Computed values

Crystal  Space group  Theory  Formation energy referenced to the P63mc phases of GaN and GaP [meV/atom]
Ga₄PN₃  P6₃mc  PET-MAD-S 1.6 (machine-learned potential)  159.8